Calculations on the 180° DW on (110) in tetragonal BaTiO3 (at -2% biaxial strain across the polar axis) with HSE06 on r2SCAN+rVV10 geometries (remark: not checked against measurements; may not be converged with the cell's length) yield a DW migration barrier (whole wall, one step) of 88.4 mJ/m².